crystal & symmetry & case & method & remark & electron effective mass [m0] \\
\hline
monoclinic AlAgSTe & C2 & C2 order & r2SCAN & - & 0.21 \\
monoclinic C₇Br₅N & Pc & - & HSEsol & doubtful & 3.68 \\
orthorhombic BiSbOSe₂ & Cmc2₁ & - & mBJ & - & 0.52 \\
tetragonal NaBaSeF & P4/nmm & - & PBEsol & - & 0.31 \\
rhombohedral CdPb₃Se₂Te₂ & R3̄m & -0.75% biaxial strain in the (11-20) plane & r2SCAN & - & 0.16 \\
monoclinic GaAgSe₂O₈ & C2/m & +3.6% uniaxial strain along [001] & PBEsol & - & 0.42 \\
monoclinic IrPTe & P2₁/c & - & LDA & - & 0.80 \\
monoclinic rubidium sodium bromide (Rb₂Na₃Br₅) & C2/m & - & SCAN & - & 0.37 \\